formula	symmetry	system	theory	remark	Eb of the most stable configuration found (Eb > 0 for attraction) [eV]
copper	Fm-3m, no. 225	interstitial carbon atom paired with a substitutional fluorine atom on the copper site, periodic simulation cell of 108 sites	RPBE on rescaled r²SCAN geometries	not checked against measurements	0.193